{"compound": "a 2-atom Ir cluster on Cu(111)", "system": "lowest flat-lying form", "method": "r2SCAN+rVV10", "shortest Ir-Ir distance in the cluster [Å]": 2.36, "shortest distance to a surface Cu atom [Å]": 2.41, "sum of the Bader charges of the cluster atoms [e]": -0.58, "Hirshfeld net spin population N↑ − N↓ of the cluster [Bohr magnetons]": 2.6, "adhesion energy from a single-point free-cluster reference at the supported geometry (positive if bound) [eV]": 6.31}
{"compound": "O vacancy occupied by a single H atom in amorphous In-Ga-Zn-O (In:Ga:Zn = 2:1:2)", "method": "r²SCAN", "remark": "a learned potential made the glass; not checked against measurements; in r2SCAN it would probably ionise first at some sites", "site-to-site spread (SD) of the lowest single-jump barrier, metal-site H to OH, q = +1 [eV]": 0.26}